Si(111), with one H on each top Si atom, etch step (*Si)3Si• + CHF3(g) → (*Si)3SiF + CHF2(g) (the dangling bond taking F from CHF3), 1.15 nm² cell
functional: r2SCAN+rVV10
remark: its k-points omit Γ, so the gap may be too wide
lowest unoccupied energy level of the slab relative to vacuum after the reaction step and removal of any gaseous product: -3.83 eV